Calculated properties

PBE gives NdMn9Si4 (neodymium manganese silicide) [I4/mcm, No. 140] a volume of 12.9 Å³/atom. PBE predicts that Ba2HfZrO6 (barium hafnium zirconium oxide) [P4/mmm, No. 123] (ε_[100] = +4.5%, uniaxial) has a volume of 15.4 Å³/atom.